When pyrochlore-type NiF$_{3}$ is calculated with r2SCAN, the ρ$_{calc}$ is 3.24 g cm⁻³, the decomposition energy (negative if stable) is 31 meV per atom, the E$_{coh}$ is 3.74 eV atom⁻¹ and the electronic DOS g(E$_{F}$) is 0.09 per eV per atom.
When MgSiF6 in P312 is calculated with r2SCAN, the ρ$_{calc}$ is 3.37 g cm⁻³, the decomposition energy (negative if stable) is 32 meV per atom and the E$_{coh}$ is 5.04 eV atom⁻¹.
When orthorhombic BaSrPdO$_{3}$ in Fddd is calculated with r²SCAN+rVV10, the ρ$_{calc}$ is 6.51 g cm⁻³, the decomposition energy (negative if stable) is 7 meV per atom and the E$_{coh}$ is 5.13 eV atom⁻¹.
We ran r2SCAN on triclinic Ca$_{2}$AgO$_{3}$ in P$\bar{1}$ and found that its ρ$_{calc}$ is 4.80 g cm⁻³, its decomposition energy (negative if stable) is 33 meV per atom and its E$_{coh}$ is 4.79 eV atom⁻¹.
When Cu3In2GaO6 in P63/mcm is calculated with r²SCAN+U, the ρ$_{calc}$ is 6.37 g cm⁻³ and the decomposition energy (negative if stable) is 20 meV per atom.
When NaIn5Te6 in P-3m1 is calculated with r²SCAN+rVV10, the ρ$_{calc}$ is 6.37 g cm⁻³, the decomposition energy (negative if stable) is 29 meV per atom, the E$_{coh}$ is 2.96 eV atom⁻¹ and the electronic DOS g(E$_{F}$) is 0.29 per eV per atom.
We ran r²SCAN+rVV10 on rhombohedral Na$_{2}$ScIn$_{3}$Te$_{6}$ in R$\bar{3}$m and found that its ρ$_{calc}$ is 5.68 g cm⁻³, its decomposition energy (negative if stable) is 19 meV per atom, its E$_{coh}$ is 3.29 eV atom⁻¹ and its electronic DOS g(E$_{F}$) is 0.14 per eV per atom.
When hexagonal Sc$_{2}$VRu$_{3}$ in P6$_{3}$/mmc is calculated with r2SCAN, the ρ$_{calc}$ is 7.68 g cm⁻³, the decomposition energy (negative if stable) is 96 meV per atom, the E$_{coh}$ is 5.73 eV atom⁻¹ and the electronic DOS g(E$_{F}$) is 0.85 per eV per atom.
When RaCr2VO6 in Cmc21 is calculated with r²SCAN+U, the ρ$_{calc}$ is 5.47 g cm⁻³ and the decomposition energy (negative if stable) is 74 meV per atom.
We ran r2SCAN on pyrochlore Y2Ti2O7 in Fd-3m and found that its ρ$_{calc}$ is 4.98 g cm⁻³, its decomposition energy (negative if stable) is 9 meV per atom and its E$_{coh}$ is 7.05 eV atom⁻¹. In the lab, Y2Ti2O7 (Fd-3m) shows a density of 5.03 g/cm³ (pyrochlore, directly measured density).
When marcasite LiO2 in Pnnm is calculated with r2SCAN, the ρ$_{calc}$ is 2.41 g cm⁻³, the decomposition energy (negative if stable) is 40 meV per atom and the E$_{coh}$ is 3.41 eV atom⁻¹.
We ran r2SCAN on tetragonal Na$_{4}$RhH$_{4}$ in I4/m and found that its ρ$_{calc}$ is 2.72 g cm⁻³, its decomposition energy (negative if stable) is 49 meV per atom, its E$_{coh}$ is 2.38 eV atom⁻¹ and its electronic DOS g(E$_{F}$) is 0.12 per eV per atom.
When monoclinic TiMo$_{2}$Te$_{6}$ in C2/m is calculated with r²SCAN+rVV10, the ρ$_{calc}$ is 6.94 g cm⁻³, the E$_{coh}$ is 3.93 eV atom⁻¹ and the electronic DOS g(E$_{F}$) is 0.352 per eV per atom.
When tetragonal Ca$_{2}$Y$_{2}$TeSe$_{3}$ in I4/mmm is calculated with r2SCAN, the ρ$_{calc}$ is 4.93 g cm⁻³, the decomposition energy (negative if stable) is 67 meV per atom, the E$_{coh}$ is 4.79 eV atom⁻¹ and the electronic DOS g(E$_{F}$) is 0.32 per eV per atom.
When Y2Ir3Cu in P63/mmc is calculated with r2SCAN, the ρ$_{calc}$ is 12.97 g cm⁻³, the decomposition energy (negative if stable) is 62 meV per atom, the E$_{coh}$ is 6.26 eV atom⁻¹ and the electronic DOS g(E$_{F}$) is 0.82 per eV per atom.
We ran r2SCAN on AuGe in Cmcm and found that its ρ$_{calc}$ is 10.70 g cm⁻³, its decomposition energy (negative if stable) is 127 meV per atom, its E$_{coh}$ is 3.52 eV atom⁻¹ and its electronic DOS g(E$_{F}$) is 0.36 per eV per atom.
We ran r2SCAN on monoclinic KLiCrO$_{4}$ in Cc and found that its ρ$_{calc}$ is 2.50 g cm⁻³, its decomposition energy (negative if stable) is -3 meV per atom and its E$_{coh}$ is 4.62 eV atom⁻¹.
We ran r²SCAN+rVV10 on zinc-blende MnSe and found that its ρ$_{calc}$ is 4.54 g cm⁻³, its decomposition energy (negative if stable) is 23 meV per atom and its E$_{coh}$ is 3.99 eV atom⁻¹. Measurements on MnSe (Fm-3m) find a density of 5.55 g/cm³ (288 K) and a cohesive energy of 680 kJ/mol (heats of formation).
When Mg4RhPd in P4/mmm is calculated with r2SCAN, the ρ$_{calc}$ is 4.89 g cm⁻³, the decomposition energy (negative if stable) is 8 meV per atom, the E$_{coh}$ is 3.20 eV atom⁻¹ and the electronic DOS g(E$_{F}$) is 0.32 per eV per atom.
We ran r²SCAN+rVV10 on Sc2Ge2O7 in P43212 and found that its ρ$_{calc}$ is 4.57 g cm⁻³, its decomposition energy (negative if stable) is 43 meV per atom and its E$_{coh}$ is 6.12 eV atom⁻¹.
When hexagonal Tc$_{3}$Ge in P6$_{3}$/mmc (spin polarization neglected) is calculated with r2SCAN, the ρ$_{calc}$ is 10.75 g cm⁻³, the E$_{coh}$ is 5.60 eV atom⁻¹ and the electronic DOS g(E$_{F}$) is 1.143 per eV per atom.
When monoclinic Cu$_{3}$Mg$_{2}$TaO$_{6}$ in C2/m is calculated with r2SCAN, the ρ$_{calc}$ is 6.07 g cm⁻³, the decomposition energy (negative if stable) is 24 meV per atom and the E$_{coh}$ is 5.45 eV atom⁻¹.
When CrFeAl4 in Cmmm is calculated with revTPSS, the ρ$_{calc}$ is 4.53 g cm⁻³ and the electronic DOS g(E$_{F}$) is 0.57 per eV per atom.
We ran PBEsol on Li2YZr2N4 in R-3m and found that its ρ$_{calc}$ is 5.59 g cm⁻³, its decomposition energy (negative if stable) is 5 meV per atom and its electronic DOS g(E$_{F}$) is 0.12 per eV per atom.
When orthorhombic MnO$_{2}$ in Pbcn is calculated with r²SCAN+U, the ρ$_{calc}$ is 5.28 g cm⁻³ and the decomposition energy (negative if stable) is 18 meV per atom. Experimentally, MnO2 (β, P42/mnm) has a density of 5.03 g/cm³.
When Nb$_{2}$AlC MAX phase is calculated with r2SCAN, the ρ$_{calc}$ is 6.41 g cm⁻³, the decomposition energy (negative if stable) is 1 meV per atom, the E$_{coh}$ is 6.61 eV atom⁻¹ and the electronic DOS g(E$_{F}$) is 0.39 per eV per atom. As measured, Nb2AlC (P63/mmc) has a density of 6.34 g/cm³ (polycrystal).
We ran r2SCAN on tetragonal Li$_{5}$Sc$_{4}$TiIr$_{4}$InSn$_{5}$ in I$\bar{4}$ and found that its ρ$_{calc}$ is 8.43 g cm⁻³, its decomposition energy (negative if stable) is 13 meV per atom and its E$_{coh}$ is 4.51 eV atom⁻¹.
We ran r²SCAN+U on Ba2CuO3 in Immm and found that its ρ$_{calc}$ is 6.27 g cm⁻³ and its decomposition energy (negative if stable) is -24 meV per atom.
We ran r²SCAN+rVV10 on tetragonal CdSb$_{2}$ in I4$_{1}$22 and found that its ρ$_{calc}$ is 6.27 g cm⁻³, its decomposition energy (negative if stable) is 20 meV per atom and its E$_{coh}$ is 2.34 eV atom⁻¹.
When Al2BiSb2 in P3m1 is calculated with r2SCAN, the ρ$_{calc}$ is 5.43 g cm⁻³, the decomposition energy (negative if stable) is 16 meV per atom, the E$_{coh}$ is 3.11 eV atom⁻¹ and the electronic DOS g(E$_{F}$) is 0.08 per eV per atom.
We ran r²SCAN+rVV10 on tetragonal MgZn$_{3}$Se$_{4}$ in I$\bar{4}$2m and found that its ρ$_{calc}$ is 4.78 g cm⁻³, its decomposition energy (negative if stable) is 17 meV per atom and its E$_{coh}$ is 3.18 eV atom⁻¹.
We ran r²SCAN+U on tetragonal CuBO$_{2}$ in I$\bar{4}$2d and found that its ρ$_{calc}$ is 5.48 g cm⁻³ and its decomposition energy (negative if stable) is 155 meV per atom.